- Cs2SiAs2 (space group Ibam), As_Si[0], cell size N_atoms = 30: DFT-PBEsol net spin moment of the cell 0.998 μB, largest spin moment on one atom 0.064 μB
- Al2Mo (space group Cmmm): DFT-r2SCAN lattice constant a 4.100 Å, lattice constant b 12.04 Å, lattice constant c 3.652 Å
- WTi (space group Cmmm), (1 0 0) surface plane, 6.3 Å thick film: DFT-PBE work function 3.56 eV
- SnGeO4 (space group P21212), (010) surface, 7.7 Å film: DFT-PBE ionization potential 7.37 eV
- SnCs2I6 double perovskite, V_Cs[0], supercell size: 36 atoms, reference: pure elements: SevenNet-0 (machine-learned potential) defect formation energy 3.41 eV
- Ga3Al5Te4Se4, Al_Ga[0] (next to 1 Al and 3 Se) in a sheet, cell size N_atoms = 32: DFT-PBEsol ionization potential 5.15 eV
- TiZr3Hf2Y2 (space group Fmm2): AM05 volume 23.3 Å³ per atom
- TiSe (space group Pnma), (0 0 1) surface plane, 9.3 Å thick film: DFT-PBEsol density of states within about 0.2 eV of the Fermi level 1.395 states/eV per atom
- GaIn3Sb4 (space group Cm): DFT-PBE shear modulus (Hill average) 20.37 GPa, Young's modulus (Hill average) 51.89 GPa, Poisson's ratio (Hill average) 0.274, Vickers hardness (empirical estimate) 3.076 GPa, longitudinal speed of sound in a polycrystal 3.490 km/s, transverse speed of sound in a polycrystal 1.948 km/s
- orthorhombic ZrSrO3 (space group Pnma), Na_Sr, with 25% sodium: DFT-PBE calculated widest gap near the Fermi level 3.722 eV, calculated gap between filled and empty levels 0.000 eV
- Al3CuTi2 (space group Cm), Zn_Al (next to 4 Al, 2 Cu and 6 Ti), with 5.56% zinc: DFT-PBEsol density of states within about 0.4 eV of the Fermi level 0.737 states/eV per atom
- AlGa2PAs2 (space group Imm2), (0 1 0) surface plane, 6.0 Å thick film: DFT (LDA) electron affinity 5.10 eV
- Si7C (space group P-43m), N_Si (next to 1 C), 1-in-28 replacement: PET-MAD-S 1.6 (machine-learned potential) substitution energy -1.22 eV
- Ti2ZrN2O (space group I4mm), (1 1 0) surface plane, 8.7 Å thick film: DFT-r2SCAN surface energy 1.25 J/m²
- BiVC2 (space group P3m1): vdW-DF-C09 energy of formation 0.83 eV per atom
- Al4Sb3As (space group P-43m): DFT (LDA) mean electron mass 0.17 electron masses